DFT results

Formula, Symmetry, Functional, Density of B p states at the Fermi level [per eV per atom of any kind]
YReB2, Pnma, r2SCAN, 0.024